Calculations on a Mo_Mg center (site 2 of 2) in clinopyroxene MgGeO₃ (x_Mo = 25%) with DFT-r2SCAN (remark: doubtful: the moment doesn't fit the electron count, so bands are partly filled on this k-mesh) yield a total magnetic moment per cell of 2.928 μB and a maximum atom-resolved spin moment of 1.932 μB. With rMS-RPBEl, we obtain for a neutral V_As center (next to 1 B and 3 Ga) in As2 B1 Ga1 [P3m1, no. 156] (36 atoms/cell) (remark: doubtful) a total magnetic moment per cell of 0.250 μB and a maximum atom-resolved spin moment of 0.108 μB. Calculations on Mg substituting for W in Ba3W2O9 [R-3c] (1 in 4) with AM05 yield a total magnetic moment per cell of 4 μB and a maximum atom-resolved spin moment of 0.624 μB. Calculations on a N_O center (4-fold site) in pyrochlore Mn₂Sb₂O₇ (1 of 28 replaced) with DFT-r2SCAN (remark: not the ground state) yield a total magnetic moment per cell of 38.97 μB and a maximum atom-resolved spin moment of 4.473 μB. With DFT-PBEsol, we obtain for a F_O center in O3 Sb1 Tl1 [R3̄, no. 148] (1 of 18 replaced) a total magnetic moment per cell of 1 μB and a maximum atom-resolved spin moment of 0.145 μB. With N12, we obtain for a Fe_Ru center in Co2 Ni1 Ru1 [P6̄m2, no. 187] (1 of 9 replaced) (remark: doubtful) a total magnetic moment per cell of 32.16 μB. With AM05, we obtain for a Ge_P center (site 1 of 3) in Al1 As2 B4 P3 [R3m, no. 160] (1 of 12 replaced) (remark: doubtful) a total magnetic moment per cell of 0.343 μB and a maximum atom-resolved spin moment of 0.022 μB. With DFT-HSE06, we obtain for a Ti_Y center in Ag1 Mg2 Y1 [Cmcm, no. 63] (1 of 8 replaced) (remark: doubtful) a total magnetic moment per cell of 2.076 μB.